Calculated properties

DFT-LDA predicts that MoTiC2 in P-3m1 has a V/N of 10.3 Å³/atom.